Simulation summary

Task: estimate the r2SCAN+rVV10 result for kalininite (Cr2ZnS4).
Answer: atomization energy per atom 4.15 eV/atom